Simulation summary

| compound | case | theory | remark | result |
|---|---|---|---|---|
| a bilayer of MoSiGeN4 (N-Si-N-Mo-N-Ge-N from the bottom) on WSi2N4 midway between AbBcBbA BaAcAaB and AbBcBbA CbBaBbC stacking | sites lettered from the bottom, anions in capitals, strained to a common lattice | r2SCAN+rVV10 | not checked against measurements | E_rel (reference: AbBcBbA BaAcAaB stacking) 36.90 meV per unit cell; interlayer separation measured between the facing planes of atoms 3.088 Å; Δφ (electrostatic potential in vacuum, above minus below) -579.8 mV |
| bilayer of MoSiGeN4 (N-Ge-N-Mo-N-Si-N from the bottom) on MoSi2N4 midway between AbBcBbA BaAcAaB and AbBcBbA CbBaBbC stacking | stacking listed bottom to top, anions in uppercase, layers strained to a common in-plane lattice constant | HSE06-D3(BJ) on r2SCAN+rVV10 geometries | not checked against measurements; sensitive to the layer spacing, which this method didn't relax | E_rel (reference: AbBcBbA BaAcAaB stacking) 46.10 meV per unit cell |